DFT results

trigonal Pt₇ZnCu (P312) by DFT (LDA) (remark: doubtful: it includes the strain energy of another functional's geometry) => mixing energy relative to Pt₇Cu₂ and Pt₇Zn₂ in the P3̄1m structure -13.65 meV per atom